MgZnBe2Te4 (space group P2/m); derived from a search for surface states (r²SCAN) (remark: may differ on a face or cut of like energy); semilocal Eg(surface)/Eg(bulk): 80 %
BeHfN2 (space group P3m1); derived from a search for surface states (r²SCAN); semilocal Eg(surface)/Eg(bulk): 95 %